Q: What does r²SCAN give for Ba<sub>2</sub>CPNI<sub>2</sub> (space group Cm)?
A: The strong-absorption onset (α = 10 μm⁻¹) is 3.147 eV, the reflectance at 589 nm is 14.45 %, the n(589 nm) is 2.226, the k (589 nm) is 0.000, the n(193 nm) is 2.083 and the k (193 nm) is 1.158.

Q: What does AM05 give for CsLaCdS<sub>3</sub> (space group Cmcm) (remark: doubtful: it includes the strain energy of another functional's geometry)?
A: The E<sub>form</sub> is -1.58 eV atom⁻¹.

Task: estimate the r²SCAN result for Ag<sub>2</sub>SiSSe<sub>2</sub> (space group Cmc2<sub>1</sub>).
Answer: E<sub>form</sub> -0.36 eV atom⁻¹

Task: estimate the PET-OMAD-S (machine-learned potential) result for Ag<sub>8</sub>InSbBi<sub>2</sub> (space group P-4m2) (1/1 SL).
Answer: E<sub>form</sub> 0.05 eV atom⁻¹

Task: estimate the rev-vdW-DF2 result for Ge2InGaBi2Se2 (space group P3m1) (2 + 2 superlattice).
Answer: V/N 29.4 Å^3/atom

Task: estimate the MACE-MPA-0 (machine-learned potential) result for Cu2Zn2Ge (space group P-3m1).
Answer: V/N 15.2 Å^3/atom

Task: estimate the HSE result for Ta<sub>2</sub>NiRh (space group Pmm2) (3/3 SL).
Answer: E<sub>form</sub> -0.33 eV atom⁻¹

Q: What does HISS give for CaLaCu2Si4 (space group Amm2)?
A: The calculated electronic band gap is 0.00 eV.

Q: What does HSE give for Nb5RuGe2 (space group P-4m2)?
A: The V/N is 16.1 Å^3/atom.

Measurements on CuGaSe2 (I-42d) find a band gap of 1.65 eV (chalcopyrite).
Task: estimate the HSE result for chalcopyrite CuGaSe<sub>2</sub> (space group I-42d).
Answer: calculated electronic band gap 1.38 eV

Q: What does PET-MAD-S 1.6 (machine-learned potential) give for AlSiSb (space group P3m1)?
A: The E<sub>form</sub> is -0.04 eV atom⁻¹.

Q: What does GGA-PBEsol give for HfZrCoNi (space group Amm2)?
A: The electronic DOS in a window of about ±0.4 eV centered on the Fermi energy is 0.784 states/eV per atom.

Q: What does GGA-PBEsol give for Ir3Co (space group I4/mmm)?
A: The electronic DOS in a window of about ±0.4 eV centered on the Fermi energy is 1.175 states/eV per atom, the spin polarization P close to the Fermi level is -1.79 % and the maximum spin magnetic moment on a single atom is 0.993 μ_B.

Task: estimate the DFT-LDA result for TaIr<sub>3</sub> (space group P6<sub>3</sub>/mmc) (remark: doubtful: it includes the strain energy of another functional's geometry).
Answer: E<sub>form</sub> -0.65 eV atom⁻¹

Task: estimate the OFR2 result for CaFe<sub>2</sub>Ni<sub>3</sub> (space group P6/mmm).
Answer: electronic DOS in a window of about ±0.4 eV centered on the Fermi energy 0.622 states/eV per atom, spin polarization P close to the Fermi level -53.79 % and maximum spin magnetic moment on a single atom 2.816 μ_B

Q: What does PET-OMAD-S (machine-learned potential) give for Cu6TiIn (space group P21/m) (2 + 2 superlattice)?
A: The bulk modulus is 134 GPa.